TlGeI₃ [No. 11] by GGA-PBE => crystallographic density D_x 5.175 g/cm3, average nearest-neighbor distance 2.970 angstrom, a 6.187 angstrom, lattice parameter b 8.584 angstrom, c-axis length 8.459 angstrom, β (conventional cell) 110.0 deg